Computed values

1. Al2Ga2N3As (P1), point defect v(Ga)⁰ (site 3 of 4), 32-atom simulation cell, with respect to the elemental phases: r2SCAN+SOC (remark: doubtful: it includes the strain energy of another functional's geometry) defect formation energy 0.35 eV
2. ZnCu6Pt (P4/mmm), point defect v(Zn)⁰, 32-atom simulation cell, with respect to the elemental phases: r2SCAN+SOC defect formation energy 1.59 eV
3. Al3Pt12Ta (P4/mmm), point defect Ta(Al)⁰ (site 1 of 2), 32-atom simulation cell, with respect to the elemental phases: r2SCAN+SOC (remark: doubtful: it includes the strain energy of another functional's geometry) defect formation energy -0.35 eV
4. AlAu2Mn (P4/mmm), point defect Mn(Al)⁰, 32-atom simulation cell, with respect to the elemental phases: DFT-HSE06 (remark: not the ground state; doubtful: it includes the strain energy of another functional's geometry) defect formation energy -0.05 eV
5. LuAlSi (Cmcm), neutral Lu-on-Al antisite, 36-atom cell, from the pure elements: DFT-PBEsol defect formation energy 0.84 eV
6. AgV2O6 (P-1), neutral vanadium on the Ag site, 36-atom simulation cell, with respect to the elemental phases: DFT-r2SCAN (remark: doubtful: it includes the strain energy of another functional's geometry) defect formation energy -6.88 eV
7. BiSn5Cu4Au2 (P3m1), point defect v(Sn)⁰ (site 3 of 5), 36-atom simulation cell, with respect to the elemental phases: DFT-HSE06 (remark: doubtful: it includes the strain energy of another functional's geometry) defect formation energy 1.19 eV
8. Al10Cu2Mo3W (Cmmm), point defect v(Al)⁰ (next to 6 Al, 2 Cu, 3 Mo and 1 W), 32-atom simulation cell, with respect to the elemental phases: DFT-HSE06 (remark: doubtful: it includes the strain energy of another functional's geometry) defect formation energy 3.63 eV
9. Al2GaN3 (P31m), point defect v(N)⁰ (next to 4 Al), 36-atom simulation cell, with respect to the elemental phases: DFT-PBEsol defect formation energy 6.15 eV
10. Pd5ZrAs (P4/mmm), point defect Zr(i)⁰, 28-atom simulation cell, with respect to the elemental phases: r2SCAN+rVV10 defect formation energy 1.68 eV
11. Al4Au3PtLa2 (P-4m2), point defect v(La)⁰, 30-atom simulation cell, with respect to the elemental phases: DFT-PBEsol defect formation energy 4.08 eV
12. GaPd14Cr (P4/mmm), point defect B(i)⁰, 32-atom simulation cell, with respect to the elemental phases: DFT-r2SCAN defect formation energy -0.99 eV